Crystal; Space group; Method; Remark; Calculated band gap [eV]
HoH₂Br; R3̄m, #166; HSE06; 4f levels left out; 2.39